DFT results

Crystal  Symmetry  System  Functional  Remark  Result
CaNbBi₂O₈  Cmmm  (010)-oriented surface, film 10.7 angstroms in thickness  DFT-PBEsol  -  electronic DOS in a window of about ±0.2 eV centered on the Fermi energy 0.171 states/eV per atom
Rb₄AuICl₂  P2/m  oxygen at the chlorine position (O_Cl) (site 2 of 2), on 1 of 8 sublattice sites  DFT-HSE06  doubtful  maximum local spin moment 0.983 μB
RhTeBr  P3m1  -  LDA+SOC  -  electron band mass 0.65 mₑ
Al5P2Sb3  R3m  (11-20) surface, 6.2 Å film  rMS-RPBEl  -  valence band maximum below the vacuum level 5.1 eV
Ni₃Te₂Se₄  C2/m  (110)-oriented surface, film 10.8 angstroms in thickness  DFT-r2SCAN  -  surface energy γ 0.7 J/m2
YPtAuIn  F4̄3m  silver at the gold position (Ag_Au), on 1 of 8 sublattice sites  PET-OMat-S (machine-learned potential)  -  substitutional energy 0.5 eV
ordered Mg₀.₂Hg₀.₈Te  R3m  -  HISS  -  computed band gap 0.5 eV
LaTiPt2Zn  I-4m2  (100) surface, 8.1 Å film  vdW-DF3-opt2  -  work function φ 3.9 eV
Sc₄Ga₃Ge  Pmm2  lithium at the gallium position (Li_Ga) (site 1 of 3), on 1 of 12 sublattice sites  HSEsol  -  electronic DOS in a window of about ±0.4 eV centered on the Fermi energy 0.589 states/eV per atom
H₂InAsO₅  P1̄  zinc at the indium position (Zn_In), on 1 of 4 sublattice sites  GW (G0W0@r²SCAN)  -  computed electronic gap between occupied and empty levels 2.686 eV
CdZn5S3Se3  Cm  B substituting for Zn (site 3 of 5), 1 in 15  optPBE-vdW  doubtful: it includes the strain energy of another functional's geometry  substitutional energy 3.2 eV
Sc₃SiSe  P2₁/m  (100)-oriented surface, film 14.9 angstroms in thickness  DFT-PBEsol  -  electronic DOS in a window of about ±0.2 eV centered on the Fermi energy 1.143 states/eV per atom